Task: estimate the r²SCAN shifted to the HSE06 gap result for NaYCr2O8 (I-4m2).
Answer: n(0) 2.10, high-frequency dielectric constant 4.39, index of refraction at 589 nm 2.19, long-wavelength birefringence 0.120, birefringence at a wavelength of 589 nm 0.128 and ν_d 16

Task: estimate the r²SCAN shifted to the HSE06 gap result for MgCd3C4O12 (No. 148).
Answer: n(0) 1.72, high-frequency dielectric constant 2.97, index of refraction at 589 nm 1.74, long-wavelength birefringence 0.190, birefringence at a wavelength of 589 nm 0.201 and ν_d 56

Q: What does r²SCAN+rVV10 shifted to the HSE06 gap give for C17H14N2O4 (No. 2)?
A: The n(0) is 1.90, the high-frequency dielectric constant is 3.61, the index of refraction at 589 nm is 2.00, the long-wavelength birefringence is 0.705, the birefringence at a wavelength of 589 nm is 0.880 and the lowest photon energy with direct absorption coefficient α_dir ≥ 1 μm⁻¹ is 3.14 eV.

Task: estimate the r²SCAN+rVV10 shifted to the HSE06 gap result for PdNa2Br6 (No. 14).
Answer: n(0) 2.53, high-frequency dielectric constant 6.42, index of refraction at 589 nm 4.10, long-wavelength birefringence 0.057, birefringence at a wavelength of 589 nm 0.262 and lowest photon energy with direct absorption coefficient α_dir ≥ 1 μm⁻¹ 1.94 eV

Q: What does r²SCAN+rVV10 shifted to the HSE06 gap give for UTl2O2F4 (No. 12)?
A: The n(0) is 1.86, the high-frequency dielectric constant is 3.46, the index of refraction at 589 nm is 1.90, the long-wavelength birefringence is 0.166, the birefringence at a wavelength of 589 nm is 0.171 and the ν_d is 35.

Q: What does r²SCAN shifted to the HSE06 gap give for LiTlPaS3 (Cmcm)?
A: The n(0) is 2.31, the high-frequency dielectric constant is 5.35, the index of refraction at 589 nm is 2.44, the long-wavelength birefringence is 0.114, the birefringence at a wavelength of 589 nm is 0.139 and the lowest photon energy with direct absorption coefficient α_dir ≥ 1 μm⁻¹ is 2.35 eV.

Task: estimate the r²SCAN+rVV10 shifted to the HSE06 gap result for Ba3MnU2S9 (P-3m1).
Answer: n(0) 2.76, high-frequency dielectric constant 7.61, index of refraction at 589 nm 3.94, long-wavelength birefringence 0.022, birefringence at a wavelength of 589 nm 0.583 and lowest photon energy with direct absorption coefficient α_dir ≥ 1 μm⁻¹ 1.88 eV

Q: What does r²SCAN shifted to the HSE06 gap give for Bi3BS6 (No. 36)?
A: The n(0) is 3.31, the high-frequency dielectric constant is 11.0, the index of refraction at 589 nm is 4.04, the long-wavelength birefringence is 0.134, the birefringence at a wavelength of 589 nm is 0.184 and the lowest photon energy with direct absorption coefficient α_dir ≥ 1 μm⁻¹ is 2.31 eV.

Q: What does r²SCAN+U shifted to the HSE06 gap give for PdCoO3 (No. 148)?
A: The n(0) is 3.02, the high-frequency dielectric constant is 9.11, the index of refraction at 589 nm is 3.64, the long-wavelength birefringence is 0.063, the birefringence at a wavelength of 589 nm is 0.123 and the lowest photon energy with direct absorption coefficient α_dir ≥ 1 μm⁻¹ is 2.29 eV.

Task: estimate the r²SCAN shifted to the HSE06 gap result for NbCuO3 (No. 14).
Answer: n(0) 2.71, high-frequency dielectric constant 7.36, index of refraction at 589 nm 3.30, long-wavelength birefringence 0.157, birefringence at a wavelength of 589 nm 0.287 and lowest photon energy with direct absorption coefficient α_dir ≥ 1 μm⁻¹ 2.15 eV

Task: estimate the r²SCAN shifted to the HSE06 gap result for TaHfScO6 (No. 102).
Answer: n(0) 2.07, high-frequency dielectric constant 4.29, index of refraction at 589 nm 2.12, long-wavelength birefringence 0.102, birefringence at a wavelength of 589 nm 0.107 and ν_d 35

Task: estimate the r²SCAN shifted to the HSE06 gap result for Ca3O6As (No. 36).
Answer: n(0) 1.94, high-frequency dielectric constant 3.75, index of refraction at 589 nm 2.26, long-wavelength birefringence 0.609, birefringence at a wavelength of 589 nm 1.320 and lowest photon energy with direct absorption coefficient α_dir ≥ 1 μm⁻¹ 2.48 eV

Q: What does r²SCAN shifted to the HSE06 gap give for ReKF8 (No. 129)?
A: The n(0) is 1.69, the high-frequency dielectric constant is 2.86, the index of refraction at 589 nm is 1.72, the long-wavelength birefringence is 0.047, the birefringence at a wavelength of 589 nm is 0.048 and the ν_d is 28.

Q: What does r²SCAN+rVV10 shifted to the HSE06 gap give for NpO5Se (No. 11)?
A: The n(0) is 1.93, the high-frequency dielectric constant is 3.73, the index of refraction at 589 nm is 1.97, the long-wavelength birefringence is 0.054, the birefringence at a wavelength of 589 nm is 0.070 and the ν_d is 31.

Q: What does r²SCAN shifted to the HSE06 gap give for PbHg2F8 (I-42m)?
A: The n(0) is 1.80, the high-frequency dielectric constant is 3.23, the index of refraction at 589 nm is 1.87, the long-wavelength birefringence is 0.001, the birefringence at a wavelength of 589 nm is 0.004 and the lowest photon energy with direct absorption coefficient α_dir ≥ 1 μm⁻¹ is 2.82 eV.

Q: What does r²SCAN+rVV10 shifted to the HSE06 gap give for C9H6S2 (P-1)?
A: The n(0) is 2.14, the high-frequency dielectric constant is 4.56, the index of refraction at 589 nm is 2.41, the long-wavelength birefringence is 0.960, the birefringence at a wavelength of 589 nm is 1.409 and the lowest photon energy with direct absorption coefficient α_dir ≥ 1 μm⁻¹ is 2.49 eV.

Q: What does r²SCAN+rVV10 shifted to the HSE06 gap give for YCl3 (No. 163)?
A: The n(0) is 1.73, the high-frequency dielectric constant is 2.98, the index of refraction at 589 nm is 1.75, the long-wavelength birefringence is 0.029, the birefringence at a wavelength of 589 nm is 0.031 and the ν_d is 38.

Q: What does r²SCAN+U shifted to the HSE06 gap give for CrBiCa2O6 (No. 11)?
A: The n(0) is 2.23, the high-frequency dielectric constant is 4.95, the index of refraction at 589 nm is 2.48, the long-wavelength birefringence is 0.094, the birefringence at a wavelength of 589 nm is 0.197 and the lowest photon energy with direct absorption coefficient α_dir ≥ 1 μm⁻¹ is 2.14 eV.

Q: What does r²SCAN+rVV10 shifted to the HSE06 gap give for GdRbFr2Cl6 (No. 225)?
A: The n(0) is 1.61, the high-frequency dielectric constant is 2.60, the index of refraction at 589 nm is 1.63, the ν_d is 51, the lowest photon energy with direct absorption coefficient α_dir ≥ 1 μm⁻¹ is 6.24 eV and the computed excess of the optical onset over the energy gap is 0.07 eV.

Q: What does r²SCAN shifted to the HSE06 gap give for YIn(AsO4)2 (I-4m2)?
A: The n(0) is 1.83, the high-frequency dielectric constant is 3.37, the index of refraction at 589 nm is 1.86, the long-wavelength birefringence is 0.101, the birefringence at a wavelength of 589 nm is 0.105 and the ν_d is 45.

Q: What does r²SCAN shifted to the HSE06 gap give for BaCl2·H2O (No. 62)?
A: The n(0) is 1.69, the high-frequency dielectric constant is 2.84, the index of refraction at 589 nm is 1.71, the long-wavelength birefringence is 0.003, the birefringence at a wavelength of 589 nm is 0.002 and the ν_d is 48.

Task: estimate the r²SCAN shifted to the HSE06 gap result for SnAg2EuS4 (No. 23).
Answer: n(0) 2.60, high-frequency dielectric constant 6.76, index of refraction at 589 nm 2.68, long-wavelength birefringence 0.196, birefringence at a wavelength of 589 nm 0.214 and lowest photon energy with direct absorption coefficient α_dir ≥ 1 μm⁻¹ 1.60 eV

Task: estimate the r²SCAN+rVV10 shifted to the HSE06 gap result for RbCuTe (C2/m).
Answer: n(0) 2.36, high-frequency dielectric constant 5.58, index of refraction at 589 nm 2.60, long-wavelength birefringence 0.465, birefringence at a wavelength of 589 nm 0.620 and lowest photon energy with direct absorption coefficient α_dir ≥ 1 μm⁻¹ 1.73 eV

Q: What does r²SCAN+U+rVV10 shifted to the HSE06 gap give for C3H9Cl3MnN2O2 (No. 29)?
A: The n(0) is 1.64, the high-frequency dielectric constant is 2.70, the index of refraction at 589 nm is 1.66, the long-wavelength birefringence is 0.034, the birefringence at a wavelength of 589 nm is 0.037 and the ν_d is 45.

Task: estimate the r²SCAN+rVV10 shifted to the HSE06 gap result for CoC34O4 (No. 166).
Answer: n(0) 2.38, high-frequency dielectric constant 5.67, index of refraction at 589 nm 2.74, long-wavelength birefringence 0.027, birefringence at a wavelength of 589 nm 0.044 and lowest photon energy with direct absorption coefficient α_dir ≥ 1 μm⁻¹ 1.92 eV

Q: What does r²SCAN+rVV10 shifted to the HSE06 gap give for BiNa2Cs4As (No. 187)?
A: The n(0) is 2.74, the high-frequency dielectric constant is 7.49, the index of refraction at 589 nm is 3.03, the long-wavelength birefringence is 0.123, the birefringence at a wavelength of 589 nm is 0.346 and the lowest photon energy with direct absorption coefficient α_dir ≥ 1 μm⁻¹ is 1.07 eV.

Q: What does r²SCAN+rVV10 shifted to the HSE06 gap give for C15H14O2S (No. 2)?
A: The n(0) is 1.93, the high-frequency dielectric constant is 3.72, the index of refraction at 589 nm is 2.08, the long-wavelength birefringence is 0.706, the birefringence at a wavelength of 589 nm is 0.982 and the lowest photon energy with direct absorption coefficient α_dir ≥ 1 μm⁻¹ is 2.76 eV.

Q: What does r²SCAN+rVV10 shifted to the HSE06 gap give for ZrAg2Cs2S4 (No. 132)?
A: The n(0) is 2.19, the high-frequency dielectric constant is 4.80, the index of refraction at 589 nm is 2.30, the long-wavelength birefringence is 0.073, the birefringence at a wavelength of 589 nm is 0.086 and the ν_d is 15.

Q: What does r²SCAN+rVV10 shifted to the HSE06 gap give for squaric acid (C4H2O4)?
A: The n(0) is 1.86, the high-frequency dielectric constant is 3.45, the index of refraction at 589 nm is 1.92, the long-wavelength birefringence is 0.573, the birefringence at a wavelength of 589 nm is 0.642 and the ν_d is 20.

Task: estimate the r²SCAN+U shifted to the HSE06 gap result for MnCu2AsO6 (No. 1).
Answer: n(0) 3.12, high-frequency dielectric constant 9.74, index of refraction at 589 nm 2.65, long-wavelength birefringence 0.714, birefringence at a wavelength of 589 nm 0.810 and lowest photon energy with direct absorption coefficient α_dir ≥ 1 μm⁻¹ 1.21 eV

Task: estimate the r²SCAN shifted to the HSE06 gap result for HfCuKSe2S (No. 63).
Answer: n(0) 2.71, high-frequency dielectric constant 7.34, index of refraction at 589 nm 3.01, long-wavelength birefringence 0.439, birefringence at a wavelength of 589 nm 0.473 and lowest photon energy with direct absorption coefficient α_dir ≥ 1 μm⁻¹ 1.41 eV

Q: What does r²SCAN+rVV10 shifted to the HSE06 gap give for LiPbP (R-3m)?
A: The n(0) is 3.64, the high-frequency dielectric constant is 13.3, the index of refraction at 589 nm is 4.27, the long-wavelength birefringence is 0.045, the birefringence at a wavelength of 589 nm is 0.982 and the lowest photon energy with direct absorption coefficient α_dir ≥ 1 μm⁻¹ is 0.98 eV.